## Ga2ScAlO6 (P1)
PBE results
remark: doubtful: it includes the strain energy of another functional's geometry
energy of mixing from GaAlO3 and GaScO3 in the Cm structure: 3.891 meV/atom